Simulation summary

formula, symmetry, case, theory, remark, association energy (positive means attraction) for Si vacancy and Lu vacancy [eV]
LuSi, Cmcm, Lu-Si divacancy, DFT (PBEsol), not checked against measurements, 0.76